First-principles data

With PET-OMat-S (machine-learned potential), we obtain for Rb2CaSn2Se4 [C2/m] an incompressibility of 20 GPa.
With r²SCAN, we obtain for SrAg2Ga3 [P6/mmm] an atomic volume of 20.1 A^3/atom.
With PBEsol, we obtain for TlRbLa2O4 [P-6m2] a Hill shear modulus of 28.38 GPa, a modulus of elasticity (Hill average) of 75.63 GPa, an elastic tensor component C11 of 152.3 GPa, an elastic tensor component C12 of 71.55 GPa and an elastic tensor component C13 of 38.87 GPa.
Calculations on Al2SSeTe [P1] (P1 ordered phase, 62% dissimilar pairs) with PBEsol (remark: doubtful: it relaxed to a cell whose proportions differ from the given one's by over 8%) yield an electron band mass of 0.39 m₀.